DFT results

Task: estimate the PBE result for rock-salt EuTe.
Answer: formation energy -1.70 eV per atom
As measured, it has a formation enthalpy of -389.9 kJ/mol.

Task: estimate the PBE result for Ba2OTe (P4/nmm).
Answer: formation energy -2.21 eV per atom

Q: What does r2SCAN+rVV10 give for LiMnSb (P4/nmm)?
A: The formation energy is -0.38 eV per atom.

Task: estimate the r²SCAN result for Ca₅CdPb₃ (P6₃/mcm).
Answer: formation energy -0.61 eV per atom

Task: estimate the r²SCAN result for O₁₂Sc₆Te (R3̄).
Answer: formation energy -3.33 eV per atom

Task: estimate the r2SCAN+U result for LaAc3Fe4O12 (Im-3m).
Answer: formation energy -2.82 eV per atom

Q: What does PBE give for BeTiO3 (R-3c)?
A: The formation energy is -2.77 eV per atom.

Q: What does r2SCAN+rVV10 give for AsCuLi (P4/nmm) (nonmagnetic calculation)?
A: The formation energy is -0.43 eV per atom.

Task: estimate the r2SCAN+rVV10 result for Cu₃S₄V (I4̄2m).
Answer: formation energy -0.62 eV per atom

Task: estimate the r2SCAN+rVV10 result for La5C2I9 (P-1).
Answer: formation energy -1.51 eV per atom

Q: What does r2SCAN+rVV10 give for F₅HOP₂ (P2₁/m)?
A: The formation energy is -2.22 eV per atom.

Task: estimate the r²SCAN result for Os3As2P4 (Pmn21).
Answer: formation energy -0.49 eV per atom

Q: What does r2SCAN+U give for Mn5O4F2 (C2)?
A: The formation energy is -2.19 eV per atom.

Task: estimate the r2SCANh result for Mg₂MoO₆Pb (Cmcm).
Answer: formation energy -2.28 eV per atom

Q: What does r²SCAN give for C₂Re₂V (Cmcm)?
A: The formation energy is 0.07 eV per atom.

Q: What does r²SCAN give for CsMgO₄P (P3̄)?
A: The formation energy is -2.72 eV per atom.